Within r²SCAN, an O atom (bonded to 1 In, 2 Ga and 1 Zn; 3.55 Å from the defect) at interstitial H (charge -1; as a hydroxyl; nearest metals Zn at 2.3 Å, Ga at 2.3 Å, In at 2.6 Å, Ga at 2.7 Å and Ga at 3.2 Å) in amorphous InGaZnO4 (remark: not checked against measurements; a learned potential made the glass; it may ionize in a larger cell; metals trap two of the electrons, and in HSE06 such forms are almost never as stable as charge +1; includes a lasting rearrangement of the glass; without the cell's charged background, about 0.2 eV higher per unit of positive charge; with the core hole its sign may differ) is found to have an initial-state ΔBE(O 1s) vs. the O mean in the defect-free film of -0.35 eV and a change in the atom's initial-state O 1s binding energy on introducing the defect of -0.10 eV.